{"compound": "Y4Zn3Al", "space_group": "Pmmm, no. 47", "method": "r2SCAN", "formation energy [eV atom⁻¹]": -0.4}